Computed values

When an S vacancy with added Cl near the interface of amorphous HfO2 on monolayer WS2 (1.5 Å into the monolayer WS2 from interface 1) is calculated with HSE06+D3(BJ) (remark: one site in one model; shallow levels aren't counted; includes a wider rearrangement of the stack; its depth differs with its charge), the stable charge with the Fermi level at the VBM of monolayer WS2 is 1 e and the stable charge with the Fermi level at the CBM of monolayer WS2 is -3 e.